According to r2SCAN+rVV10, Ag1 K2 in P3̄m1 has a ρ_calc of 2.00 g/cm^3, an energy of cohesion of 1.47 eV/atom and a DOS(EF) of 0.606 per eV per atom. At the HSEsol level, Cu16 O1 Se24 Sn8 Te7 Zn8 in Cm shows a ρ_calc of 5.85 g/cm^3 and a ΔE vs. competing phases of 45 meV atom⁻¹. According to r2SCAN+rVV10, Br1 Sb5 Sr8 in I4̄ has a ρ_calc of 4.71 g/cm^3, a ΔE vs. competing phases of 7 meV atom⁻¹ and an energy of cohesion of 3.63 eV/atom. According to r²SCAN, Co1 Pt2 in I4/mmm has a ρ_calc of 17.73 g/cm^3, a ΔE vs. competing phases of -10 meV atom⁻¹, an energy of cohesion of 5.52 eV/atom and a DOS(EF) of 0.63 per eV per atom. At the r²SCAN level, langbeinite-type Cs₂Mg₂Mo₃O₁₂ shows a ρ_calc of 4.10 g/cm^3, a ΔE vs. competing phases of -30 meV atom⁻¹ and an energy of cohesion of 5.38 eV/atom. According to r2SCAN+rVV10, Mg2 N4 Si1 Sn1 in Pc has a ρ_calc of 4.31 g/cm^3, a ΔE vs. competing phases of 15 meV atom⁻¹ and an energy of cohesion of 4.86 eV/atom. According to r²SCAN, Al6 F19 in P1 has a ρ_calc of 3.08 g/cm^3, a ΔE vs. competing phases of 51 meV atom⁻¹ and an energy of cohesion of 5.18 eV/atom. According to r2SCAN+rVV10, Br1 Hg2 I7 Mo3 in P1̄ has a ρ_calc of 6.44 g/cm^3, a ΔE vs. competing phases of 4 meV atom⁻¹ and an energy of cohesion of 2.83 eV/atom. According to r2SCAN+U+rVV10, Fe4B6O13 in I-42m has a ρ_calc of 3.88 g/cm^3 and a ΔE vs. competing phases of -20 meV atom⁻¹. Experimentally, HfN (Fm-3m) has a density of 13.8 g/cm³ (cubic, 298 K) and a cohesive energy of 371 kcal/mol, or 8.04 eV per atom. At the r²SCAN level, rock-salt hafnium mononitride in Fm3̄m shows a ρ_calc of 13.82 g/cm^3, a ΔE vs. competing phases of 37 meV atom⁻¹, an energy of cohesion of 7.52 eV/atom and a DOS(EF) of 0.30 per eV per atom. According to r2SCAN+rVV10, Ge15 Si8 in Pm3̄n has a ρ_calc of 3.86 g/cm^3, a ΔE vs. competing phases of 87 meV atom⁻¹ and an energy of cohesion of 4.24 eV/atom. According to r²SCAN, O5 Pb1 Si1 Zr1 in C2/c has a ρ_calc of 6.12 g/cm^3, a ΔE vs. competing phases of 36 meV atom⁻¹ and an energy of cohesion of 6.25 eV/atom. At the r2SCAN+U level, Ba1 Cu4 K1 Na1 O8 in P2₁/m shows a ρ_calc of 4.27 g/cm^3 and a ΔE vs. competing phases of 17 meV atom⁻¹. At the r²SCAN level, Al12 Ti1 in Cmmm shows a ρ_calc of 3.00 g/cm^3, a ΔE vs. competing phases of 16 meV atom⁻¹, an energy of cohesion of 3.80 eV/atom and a DOS(EF) of 0.41 per eV per atom. According to r²SCAN, Be5 C1 N2 in P6₃mc has a ρ_calc of 2.57 g/cm^3, a ΔE vs. competing phases of 79 meV atom⁻¹ and an energy of cohesion of 5.30 eV/atom. At the r²SCAN level, Na2 Nb1 O6 Sb1 in R3̄ shows a ρ_calc of 4.60 g/cm^3, a ΔE vs. competing phases of 1 meV atom⁻¹ and an energy of cohesion of 5.08 eV/atom. At the r²SCAN level, Sc8C2N3 in C2/m shows a ρ_calc of 3.61 g/cm^3, a ΔE vs. competing phases of 23 meV atom⁻¹, an energy of cohesion of 6.01 eV/atom and a DOS(EF) of 0.31 per eV per atom. According to r²SCAN, Al1 Ge2 Pd8 in Immm has a ρ_calc of 10.31 g/cm^3, a ΔE vs. competing phases of 23 meV atom⁻¹, an energy of cohesion of 4.54 eV/atom and a DOS(EF) of 0.29 per eV per atom. At the r²SCAN level, Mn2Co8Ir10B in P63/mmc shows a ρ_calc of 15.32 g/cm^3, a ΔE vs. competing phases of 84 meV atom⁻¹, an energy of cohesion of 5.84 eV/atom and a DOS(EF) of 0.72 per eV per atom. At the r2SCAN+rVV10 level, B1 C1 Nb2 in Cmcm shows a ρ_calc of 7.56 g/cm^3, a ΔE vs. competing phases of 34 meV atom⁻¹, an energy of cohesion of 7.64 eV/atom and a DOS(EF) of 0.34 per eV per atom. According to r2SCAN+rVV10, Ag2 Cd1 O4 Si1 in Pc has a ρ_calc of 6.32 g/cm^3, a ΔE vs. competing phases of 52 meV atom⁻¹ and an energy of cohesion of 4.49 eV/atom. According to r2SCAN+rVV10, lithium hexafluoroaurate in R3̄ has a ρ_calc of 5.68 g/cm^3, a ΔE vs. competing phases of -127 meV atom⁻¹ and an energy of cohesion of 3.01 eV/atom. According to r²SCAN, HfWC2 in P63/mmc has a ρ_calc of 14.21 g/cm^3, a ΔE vs. competing phases of 62 meV atom⁻¹, an energy of cohesion of 7.96 eV/atom and a DOS(EF) of 0.09 per eV per atom. According to r2SCAN+rVV10, Bi5 Cs1 Zr3 in P6/mmm has a ρ_calc of 8.00 g/cm^3, an energy of cohesion of 3.92 eV/atom and a DOS(EF) of 0.475 per eV per atom.